First-principles data

dissociation of adsorbed O3 into adsorbed O2 and O on C2H5-precovered Ru(0001) (2.9 C2H5 per nm²), 1.02 nm² cell / optB88-vdW//rev-vdW-DF2 (remark: the same calculation in rev-vdW-DF2 missed its lab check on clean surfaces' barriers; the layer rearranges into a higher form than its reference, and a lower one may exist; the search may have missed a lower arrangement of the layer; no saddle, as the path falls straight to the products; a reactant or product has no intact minimum) / energy of the proposed path's top relative to the gas-phase reactant -3.42 eV
the reaction Rh(C2H4)2(acac)* → Rh(C2H4)(acac)* + C2H4* on Rh(111) precovered with 7.6 CO per nm², 1.57 nm² cell, acac: acetylacetonate / r²SCAN+rVV10//rev-vdW-DF2 (remark: the same calculation in rev-vdW-DF2 missed its lab check on clean surfaces' barriers; the barrier may be far too high, as the path may not begin at the reactant's lowest pose; a lower path may have been missed; any barrier to entering the layer is left out; no saddle was found on the path; the slab's lower magnetic state isn't used) / energy of the proposed path's top relative to the gas-phase reactant -1.69 eV